Computed values

Calculations on the (2 0 1) surface plane of Bi1 Cu1 O1 Se1 in P4/nmm, tetragonal with r2SCAN+rVV10 yield a surface energy of 0.71 J/m². Calculations on the (01-11) surface plane of hexagonal Sb2Te in P-3m1, trigonal with r2SCAN+rVV10 yield a surface energy of 0.47 J/m². With DFT-r2SCAN, we obtain for the (1 0 0) surface plane of Al1 Be1 Ga1 O4 in Pnma, orthorhombic a surface energy of 1.78 J/m². Calculations on the (11-20) surface of Ag3Au3Nb2Te8 in R3m with r2SCAN+rVV10 yield a surface energy of 0.55 J/m². With DFT-r2SCAN, we obtain for the (1 1 0) surface plane of Co2 Mg1 S4 in Fd-3m, cubic (without spin polarization) a surface energy of 1.09 J/m². With DFT-r2SCAN, we obtain for the (01-11) surface of TiV2O3 in P-3m1 a surface energy of 1.45 J/m². With r2SCAN+rVV10, we obtain for the (1 1 -1) surface plane of Ge1 Na1 O5 V1 in P21/c, monoclinic a surface energy of 0.83 J/m². Calculations on the (0 0 1) surface plane of Re1 Ti5 Zr3 in P1, triclinic with DFT-r2SCAN yield a surface energy of 1.86 J/m². Calculations on the (0 0 1) surface plane of Ag4 Al8 Ca1 Si1 in P4mm, tetragonal with DFT-r2SCAN yield a surface energy of 1.03 J/m². With r2SCAN+rVV10, we obtain for the (02-21) surface plane of Bi1 Se2 Sn1 in R-3m, rhombohedral (remark: perhaps lowered by a distortion) a surface energy of 0.13 J/m². With DFT-r2SCAN, we obtain for the (1 0 1) surface plane of Bi2 Cu1 Li5 in P-4m2, tetragonal a surface energy of 0.43 J/m². Calculations on the (2 1 1) surface plane of B12 Ho1 in Fm-3m, cubic with DFT-r2SCAN yield a surface energy of 3.01 J/m². Calculations on the (001) surface of Cs2Te2S in Cc with r2SCAN+rVV10 (remark: may be polar) yield a surface energy of 0.36 J/m². With r2SCAN+rVV10, we obtain for the (211) surface of Ba4PdP2 in I-42d (remark: perhaps lowered by a distortion) a surface energy of 0.67 J/m². With DFT-r2SCAN, we obtain for the (111) surface of TiW in Cmmm a surface energy of 2.58 J/m². With DFT-r2SCAN, we obtain for the (1 1 1) surface plane of Al1 Cs1 Ge1 Sn4 in Fdd2, orthorhombic a surface energy of 0.47 J/m². Calculations on the (1 0 2) surface plane of Ag1 Cd1 Hg1 In1 S4 in I-4, tetragonal with r2SCAN+rVV10 yield a surface energy of 0.53 J/m². Calculations on the (100) surface of LiLa3Y3Al3Se14 in P1 with r2SCAN+rVV10 yield a surface energy of 0.74 J/m². With DFT-r2SCAN, we obtain for the (0 0 1) surface plane of Cr2 Gd1 O6 Sb1 in Pc, monoclinic a surface energy of 1.08 J/m². With DFT-PBEsol, we obtain for the (3 1 0) surface plane of B1 Sc3 Sn1 in Pm-3m, cubic a surface energy of 1.74 J/m². With r2SCAN+rVV10, we obtain for the (1 1 0) surface plane of Al2 Bi1 S4 in P4/nnc, tetragonal a surface energy of 0.47 J/m². With r2SCAN+rVV10, we obtain for the (20-1) surface of Ag2NOF7 in P1 a surface energy of 0.26 J/m². With DFT-r2SCAN, we obtain for the (0 0 1) surface plane of Hf1 La4 N6 Nb2 O6 Ti1 in P1, triclinic a surface energy of 1.48 J/m². With r2SCAN+rVV10, we obtain for the (120) surface of SeO2 in Pna21 a surface energy of 0.29 J/m².